First-principles data

r2SCAN meta-GGA run on hexagonal Zr2Mo3Co (#194) finished: largest local moment = 1.56 μB, saturation magnetization = 0.00 T, absolute DOS spin polarization at EF = 0.00 %, energy by which FM order is favored over the best competing order = -40 meV per magnetic atom
r2SCAN meta-GGA run on Fe6Ga2Al (P-3m1) finished: largest local moment = 2.76 μB, saturation magnetization = 1.56 T, absolute DOS spin polarization at EF = 36 %, energy by which FM order is favored over the best competing order = 40 meV per magnetic atom
r2SCAN meta-GGA run on triclinic Y6Bi17MoO36 (#1) (remark: the magnetic order is undecided) finished: largest local moment = 1.62 μB, saturation magnetization = 0.03 T, energy by which FM order is favored over the best competing order = 0.0 meV per magnetic atom
r2SCAN+U run on triclinic Mg4Mn5Te3O18 (#2) (remark: the magnetic order is undecided) finished: largest local moment = 4.18 μB, saturation magnetization = 0.17 T, energy by which FM order is favored over the best competing order = -9 meV per magnetic atom
r2SCAN meta-GGA run on orthorhombic Hf2Co2Ga (#71) finished: largest local moment = 0.96 μB, saturation magnetization = 0.23 T, absolute DOS spin polarization at EF = 26 %, energy by which FM order is favored over the best competing order = 18 meV per magnetic atom
r2SCAN+rVV10 run on monoclinic Ta7S12 (#12) (remark: the magnetic order is undecided) finished: largest local moment = 0.43 μB, saturation magnetization = 0.02 T, absolute DOS spin polarization at EF = 37 %, energy by which FM order is favored over the best competing order = 0.0 meV per magnetic atom
r2SCAN+U run on cubic Mg24Ni7FeO32 (#221) finished: largest local moment = 3.39 μB, saturation magnetization = 0.04 T, energy by which FM order is favored over the best competing order = -133 meV per magnetic atom
r2SCAN meta-GGA run on orthorhombic Y2PdGa (#51) (remark: the magnetic order is undecided) finished: largest local moment = 0.04 μB, saturation magnetization = 0.03 T, absolute DOS spin polarization at EF = 6 %
DFT (PBEsol) run on tetragonal BaCrF4 (#140) finished: largest local moment = 2.92 μB, saturation magnetization = 0.00 T, energy by which FM order is favored over the best competing order = -6 meV per magnetic atom
rev-vdW-DF2 run on monoclinic PtGa8Ge3Br32 (#12) finished: largest local moment = 1.05 μB, saturation magnetization = 0.02 T
r2SCAN meta-GGA run on cubic MgZr63 (#229) (remark: the magnetic order is undecided) finished: largest local moment = 0.33 μB, saturation magnetization = 0.01 T, absolute DOS spin polarization at EF = 4 %
HSEsol run on monoclinic Cd8Si8Sb15O (#5) (remark: the magnetic order is undecided) finished: largest local moment = 0.06 μB, saturation magnetization = 0.01 T